Simulation summary

We ran r²SCAN+U+rVV10 on F4 Fe1 Nb1 O2 (Pc, No. 7) and found that its largest site-resolved magnetic moment is 4.08 μ_B, its μ_0M_s is 0.00 T and its lowest energy among non-FM spin configurations, referenced to FM is -61 meV per magnetic atom.
We ran r²SCAN+U on Mn4O5(OH)3 (P1) and found that its largest site-resolved magnetic moment is 3.33 μ_B, its μ_0M_s is 0.00 T and its lowest energy among non-FM spin configurations, referenced to FM is -8 meV per magnetic atom.
We ran r²SCAN+rVV10 on FeBSe3 (Pnma) and found that its largest site-resolved magnetic moment is 3.19 μ_B, its μ_0M_s is 0.00 T and its lowest energy among non-FM spin configurations, referenced to FM is -106 meV per magnetic atom.
When Fe1 Mo1 Si1 (Cmcm, No. 63) is calculated with r2SCAN, the largest site-resolved magnetic moment is 1.80 μ_B, the μ_0M_s is 0.00 T, the magnitude of the spin polarization at the Fermi level is 0.00 % and the lowest energy among non-FM spin configurations, referenced to FM is -13 meV per magnetic atom.
We ran r2SCAN on BaNi2Fe2N4 (Pm) and found that its largest site-resolved magnetic moment is 3.01 μ_B, its μ_0M_s is 0.06 T, its magnitude of the spin polarization at the Fermi level is 24 % and its lowest energy among non-FM spin configurations, referenced to FM is -208 meV per magnetic atom.
When Cr1 O4 Se1 Sn1 (P-1, No. 2) is calculated with r²SCAN+U+rVV10, the largest site-resolved magnetic moment is 2.38 μ_B, the μ_0M_s is 0.00 T and the lowest energy among non-FM spin configurations, referenced to FM is -57 meV per magnetic atom.
We ran r2SCAN on Be2 Fe4 Si1 W1 (I4/mcm, No. 140) and found that its largest site-resolved magnetic moment is 2.55 μ_B, its μ_0M_s is 1.21 T, its magnitude of the spin polarization at the Fermi level is 19 % and its lowest energy among non-FM spin configurations, referenced to FM is 23.5 meV per magnetic atom.
When Hf1 Pd6 V1 (Fm-3m, No. 225) is calculated with r2SCAN, the largest site-resolved magnetic moment is 1.91 μ_B, the μ_0M_s is 0.17 T, the magnitude of the spin polarization at the Fermi level is 62 % and the lowest energy among non-FM spin configurations, referenced to FM is 13 meV per magnetic atom.